DFT results

r²SCAN+rVV10 run on Ba₄TiBi₄ in P-43n finished: formation energy from the elements = -1.0 eV/atom
r2SCAN meta-GGA run on Ni₅InS₂ in I4/mmm finished: formation energy from the elements = -0.3 eV/atom
r2SCAN meta-GGA run on (201)-oriented sodium surface in P4₂/mnm finished: work function = 2.7 eV; vs expt.: Na (Im-3m): work function = 2.7 eV (polycrystal)
HSE06 hybrid DFT run on Ac₂MgSiO₆ in Fm-3m finished: theoretical lowest direct bandgap = 5.56 eV
r²SCAN+rVV10 run on PbCdS2 in Fd-3m finished: magnetic moment per atom = 0.0 μB/atom
r²SCAN+rVV10 run on Na₅InC₁₂(BH₄)₂ in P3m1 finished: magnetic moment per atom = 0.0 μB/atom
r2SCAN meta-GGA run on La₃Ir₂Zn in Pnma finished: magnetic moment per atom = 0.0 μB/atom
r²SCAN, against HSE06's band edges run on LiPb₃SiSe₄I₃ in P6₃, substitutional As impurity at the Se site finished: acceptor ionization energy ΔEA from the valence band edge = 0.94 eV, min(ET − EV, EC − ET) for the deepest defect level = 0.94 eV, classical capture barrier = 1.73 eV